Calculated properties

- CdCl$_{2}$O$_{2}$Pb$_{2}$ (space group C2/m): r2SCAN+rVV10 E$_{f}$ -1.43 eV/atom
- NpZrF8 (space group I4122): r2SCAN average volume per atom 12.4 Å^3/atom
- Ba3Bi2TeO9 (space group C2): r2SCAN density ρ 7.36 g/cc, E$_{compound}$ − E$_{competing}$ phases 20 meV/atom
- Tl2Pt3S4 (space group P2/m): r2SCAN+rVV10 theoretical electronic band gap 0.44 eV
- FeHO$_{5}$Pb$_{3}$ (space group P6$_{3}$): r2SCAN+U density ρ 8.55 g/cc, E$_{compound}$ − E$_{competing}$ phases 141 meV/atom
- wolframite-type MgWO4 (space group P2/c), no spin: r2SCAN modulus of rigidity (G) 67 GPa, Young's modulus 175 GPa
- AgBr$_{6}$PdTl (space group R3): r2SCAN+rVV10 density ρ 6.06 g/cc, E$_{compound}$ − E$_{competing}$ phases 41 meV/atom, atomization energy per atom 2.57 eV/atom
- Mn6Ge11O28 (space group P-1): r2SCAN+U (remark: the magnetic order is undecided) magnetic moment per atom 0.22 Bohr magnetons per atom
- CaCl$_{3}$Tl (space group Pm$\bar{3}$m): r2SCAN E$_{f}$ -2.10 eV/atom
- La$_{2}$O$_{5}$Zr (space group C2/m): PBE average volume per atom 16.6 Å^3/atom
- Ga$_{5}$Li$_{3}$Ni$_{4}$Zn$_{4}$ (space group P$\bar{4}$3m): r2SCAN density ρ 7.16 g/cc, atomization energy per atom 2.96 eV/atom, total DOS at the Fermi energy 0.26 per eV per atom
- GdMgNi4 (space group F-43m): r2SCAN maximum local moment m$_{max}$ 7.10 μB, volume magnetization μ$_{0M}$ 0.88 T, magnitude of the spin polarisation of the Fermi-level density of states 53 %
- At$_{4}$BeIn$_{2}$ (space group Fddd): r2SCAN+rVV10 E$_{f}$ -0.31 eV/atom
- BNb (space group I4$_{1}$/amd): r2SCAN density ρ 7.54 g/cc, E$_{compound}$ − E$_{competing}$ phases 22 meV/atom, atomization energy per atom 7.14 eV/atom, total DOS at the Fermi energy 0.27 per eV per atom [experimental value: BNb (orthorhombic, Cmcm): density 7.6 g/cm³ (theoretical density)]
- Li10Be2O7 (space group P-1): PBE density ρ 2.11 g/cc, E$_{compound}$ − E$_{competing}$ phases 45 meV/atom, atomization energy per atom 4.37 eV/atom
- O$_{2}$RbTl (space group R$\bar{3}$m): r2SCAN average volume per atom 16.8 Å^3/atom